{"formula": "orthorhombic Ru₂Si", "sg": "Pnma", "case": "Ru vacancy defect (VRu), Ru 4c site with nearest-neighbor Si at 2.44 Å", "xc": "RPBE + dilute-defect thermodynamics", "remark": "not checked against measurements", "effective defect formation energy in the stoichiometric compound at low temperature [eV]": 1.38}
{"formula": "trigonal Al₃Pt₂", "sg": "P3̄m1", "case": "J ⟂ [112̄0] within the (0001) surface plane, single crystal, Fuchs-Sondheimer-type diffuse surfaces with p = 0", "xc": "r²SCAN + a Boltzmann size-effect model", "remark": "not checked against measurements; its bulk resistivity comes from a calculation that missed its lab check", "film resistivity ρ at t = 5 nm, T = 295 K [μΩ cm]": 14.8, "film resistivity ρ at t = 10 nm, T = 295 K [μΩ cm]": 10.3, "film resistivity ρ at t = 20 nm, T = 295 K [μΩ cm]": 7.75}
{"formula": "bare Mo(110)", "case": "reaction Hf(NMe2)4 → C8H23HfN4* + H* (by C-H scission; Hf(NMe2)4 = tetrakis(dimethylamido)hafnium) at a full inhibitor layer of butylphosphonic acid (bound by BuPO3H2 → PC4H10O3* + ½ H2; 5.9 per nm²), 1.54 nm² cell, gas at 10 Pa", "xc": "transition-state theory on r²SCAN+rVV10", "remark": "not checked against measurements; a surface atom is drawn up, over an unknown barrier; from a constrained structure, not a true saddle; its electronic state is in doubt; the final products' energy is unknown; the inhibitors move aside, over an unknown barrier; with estimated vibrations", "log10(r_net / s⁻¹) per site at 150 °C, competing reactions neglected": -114.0, "log10(r_net / s⁻¹) per site at 250 °C, competing reactions neglected": -93.4, "log10(r_net / s⁻¹) per site at 350 °C, competing reactions neglected": -79.4}
{"formula": "amorphous SiO₂ after drying, with 1.4 free OH/nm² and exposed, strained Si centers", "case": "N atom (bonded to H, N and C) of intact adsorbed benzotriazole, surface concentration Γ = 0.69 nm⁻²", "xc": "HSE06 ΔSCF on r²SCAN+rVV10 geometries", "remark": "not checked against measurements; one small patch, and a learned potential made the glass; the surface is metastable, as it has a lower form; less sure, as electrons probably drifted into a level that the hole pulls down", "core-level N 1s binding-energy shift (relative to N bonded to H, C and N in gaseous benzotriazole) [eV]": 1.88}